Simulation summary

crystal  system  theory  remark  In 1s BE shift (initial state only) vs. mean In BE of the defect-free film [eV]  initial-state In 1s core-level shift (CLS) from the same atom's binding energy in the pristine structure [eV]
amorphous ternary oxide containing indium and zinc in a mole ratio of 1 to 2  In atom (bonded to 5 O; 3.96 Å from the defect) at an O vacancy with one H 2.4 Å away (charge -1; as H on metal; the missing O was bonded to 2 In and 2 Zn; the metals nearest to the vacant site are In at 1.8 Å, Zn at 2.2 Å, In at 2.4 Å, Zn at 2.4 Å and Zn at 3.5 Å)  r²SCAN  not checked against measurements; a learned potential made the glass; it may ionize in a larger cell; metals trap two of the electrons, and in HSE06 such forms are almost never as stable as charge +1; without the cell's charged background, about 0.2 eV higher per unit of positive charge; with the core hole its sign may differ  -0.22  0.00
In-Ga-Zn oxide (amorphous, 2:3:1 metal atomic ratio)  In atom (bonded to 5 O; to 6 O without the defect; 2.31 Å from the defect) at an O vacancy (charge +2; the missing O was bonded to 2 In, 1 Ga and 1 Zn; nearest metals In at 2.1 Å, Ga at 2.2 Å, In at 2.3 Å, Zn at 2.6 Å and In at 3.2 Å)  r²SCAN  not checked against measurements; a learned potential made the glass; without the cell's charged background, about 0.2 eV higher per unit of positive charge; with the core hole its sign may differ  0.00  0.23
In-Ga-Zn oxide (amorphous, 10:1:1 metal atomic ratio)  In atom (bonded to 6 O; 3.50 Å from the defect) at an O vacancy (charge +2; the missing O was bonded to 4 In; nearest metals In at 2.2 Å, In at 2.4 Å, In at 2.7 Å, In at 2.8 Å and In at 3.5 Å)  r²SCAN  not checked against measurements; a learned potential made the glass; without the cell's charged background, about 0.2 eV higher per unit of positive charge; with the core hole its sign may differ  0.08  0.28
amorphous In-Ga-Zn oxide (In:Ga:Zn = 2:1:3)  In atom (with a share of the trapped electrons; neighbours O at 2.07 and 2.07 Å; nearest metal Zn at 2.67 Å; 3.11 Å from the defect) at interstitial H (charge -1; as a hydroxyl; nearest metals Ga at 2.3 Å, In at 2.7 Å, Zn at 2.7 Å, In at 2.9 Å and In at 3.0 Å)  r²SCAN  not checked against measurements; a learned potential made the glass; the structure isn't a minimum in HSE06; it may ionize in a larger cell; metals trap two of the electrons, and in HSE06 such forms are almost never as stable as charge +1; without the cell's charged background, about 0.2 eV higher per unit of positive charge; with the core hole its sign may differ  0.26  0.14